According to r2SCAN ΔSCF on r2SCAN+rVV10 geometries, a C atom (bonded to H, 2 C and Ni, and to Mo of the surface; one of 2 alike) of intact adsorbed NiCp2 on bare Mo(110) slab (adsorbate coverage of 0.89 per nm²) (remark: its lab check passed, but had no case like this; partly dissociated, with a bond stretched by over 18%; at best metastable, as a reacted form is lower) has a C 1s core-level binding energy relative to E_F (calibrated against one experimental peak) of 284.11 eV.

At the HSE06 ΔSCF on r2SCAN+rVV10 geometries level, a C atom (bonded to 3 H and C; one of 4 alike) of intact adsorbed Hf(OEt)4 on non-crystalline SiO2 carrying 4.1 Si-CH3 terminations per nm² of surface (adsorbate coverage of 0.34 per nm²) (remark: its lab check passed, but had no case like this; one small patch, and a learned potential made the glass) shows a C 1s core-level binding energy (CLBE, from the surface's pre-adsorption vacuum level, aligned to one measured peak) of 289.43 eV.